DFT results

We ran HSE on a Rh dopant on a Zn site ($\mathrm{Rh_{Zn}}$) in ZnO (N↑ − N↓ equivalent to 2 μB at q = +1 and 3 μB at q = 0) (remark: a lower electronic state was found; one vibration describes it poorly; from an extrapolated curve; such values missed their lab check) and found that its Huang Rhys factor (charge 0, from the geometry of charge +1) is 53. When Ge–Ge bond oxidation by H$_{2}$O$_{2}$ in water (GeH(GeH$_{3}$)(SiH$_{3}$)-GeH$_{3}$ cluster model of SiGe) (oxidation in a single elementary step, 1 molar etchant, 3 more waters included explicitly) is calculated with ωB97M-V/SMD//B3LYP-D4 (remark: this method missed its lab check; the change with temperature is unreliable; B3LYP-D4 and ωB97M-V disagree, so the saddle may be misplaced; probably too high, as this functional overestimates saddles with a long O-O bond; ωB97M-V's barriers for Ge and SiGe are far above those from measured etch rates), the Gibbs energy barrier at 80 °C (largest rise from the reactants or any minimum reached first) is 193.3 kJ/mol and the log10 of the Eyring rate per bond in s⁻¹ (80 °C, 1 mol/L of etchant) is -15.7. When the second transition state in the aqueous cleavage of the Ge-Si bond of GeH2(SiH3)-SiH3 (a cluster model of SiGe) by water (helped by F⁻) (3 further explicit waters, etchant at 1 mol/L, direct path with no adduct; at this point: 2 H transfers) is calculated with B3LYP-D4/C-PCM, the Ge-Si distance (bond to the leaving group) is 4.171 Å and the magnitude of the imaginary frequency is 903 cm-1. We ran r2SCAN on HSE06 geometries on the vacancy-Al pair ($\mathrm{V_{O}}$–$\mathrm{Al_{Si}}$) in α-quartz SiO$_{2}$ [P3$_{2}$21, trigonal] (charge 0, spin 1/2, about C1 symmetry, nucleus: O with 1 Si at 1.60 Å and 1 Al at 1.69 Å, 3.93 Å from the atom with the most spin) (remark: this charge is never the stable one; in a test radical the isotropic part was over 25% off the all-electron value) and found that its isotropic ¹⁷O hyperfine coupling a is -16.1 MHz and its axial ¹⁷O hyperfine coupling b (A∥ = a + 2b) is -2.63 MHz. We ran harmonic transition-state theory on RPBE//rev-vdW-DF2 on the H-transfer step from adsorbed CH$_{2}$CH$_{2}$CH$_{2}$C to the Ru(0001) surface, CH$_{2}$CH$_{2}$CH$_{2}$C* → CHCH$_{2}$CH$_{2}$C* + H* and found that its log10 of the forward rate constant in s⁻¹ (200 °C) is 9.7, its log10 of the forward rate constant in s⁻¹ (300 °C) is 10.3, its log10 of the forward rate constant in s⁻¹ (400 °C) is 10.8 and its log10 of the backward rate constant in s⁻¹ (300 °C, per site at unit coverages) is 7.4. When the gas-phase reaction Ir(Me-amd)(cod) → Ir(cod) + Me-amd (Me-amd: N,N'-dimethylacetamidinato, cod: 1,5-cyclooctadiene) is calculated with a collision-limit estimate on ωB97M-V//PBE0-D3(BJ) (remark: not checked against measurements; unsure, as CCSD(T) disagrees), the log10 of an upper bound on the high-pressure rate constant in s⁻¹ (200 °C) is -30.2, the log10 of an upper bound on the high-pressure rate constant in s⁻¹ (300 °C) is -21.3 and the log10 of an upper bound on the high-pressure rate constant in s⁻¹ (400 °C) is -15.0. When MoCl5 adsorbed on a full inhibitor layer of acetic acid (bound by AcOH + OH* → C2H3O2* + H2O; 3.9 per nm²) on amorphous Ta2O5 with 4.7 OH per nm² (1.27 nm² cell, gas at 10 Pa) is calculated with transition-state theory on rev-vdW-DF2//r2SCAN+rVV10 (remark: not checked against measurements; one patch of a glass that a learned potential made; the slab has a lower form; with estimated vibrations), the log10 of the equilibrium fractional coverage by the intact molecule, ignoring reactions (400 °C) is -4.5. When the reaction 1/2 F2(g) → F(surface) on TiN(111), with a full layer of O in the places of the next N, after adsorbing 9.7 F per nm² (0.93 nm² surface cell) is calculated with RPBE//r2SCAN+rVV10 (remark: not checked against measurements; a rebuilt layer, which a real surface needn't reach), the mean reaction energy (from zero up to this coverage) is -3.37 eV and the mean reaction energy (from 6.5 per nm² up to this coverage) is -3.21 eV. When an In atom (bonded to 5 O at 2.09 to 2.24 Å) in a-In–Ga–Zn–O with cation ratio In:Ga:Zn = 2:2:1 (pristine, quenched model 8) is calculated with LAK on r2SCAN geometries (remark: such values missed their lab check, which had only other elements; a learned potential made the glass), the quadrupole coupling C_Q of ¹¹⁵In is 192 MHz. When gaseous IrH2 (name: iridium dihydride) is calculated with B2GP-PLYP-D3(BJ)//ωB97X-D3(BJ) (remark: not checked against measurements), the vertical ionization energy is 8.87 eV, the adiabatic ionization energy is 8.80 eV and the vertical electron affinity is 1.01 eV. We ran HSE06-D3(BJ)//r2SCAN+rVV10 with a CCSD(T) cluster correction on the reaction SiH2I2(g) → SiH2I* + I* (dissociative adsorption) at two bonded surface atoms (bare Si and bare Si) on H/Si(110) surface, H-covered everywhere but the reaction site (1.25 nm² surface cell) (remark: not checked against measurements) and found that its adsorption energy before reaction (negative if bound) is -0.72 eV and its reaction energy (from the separated reactants to the product) is -2.90 eV. We ran a collision-limit estimate on ωB97M-V//PBE0-D3(BJ) with Lindemann falloff on the gas-phase reaction MoO2Br → MoO2 + Br (remark: not checked against measurements) and found that its log10 of an upper bound on the rate constant in s⁻¹ (300 °C, in 100 Pa of N2) is -20.6.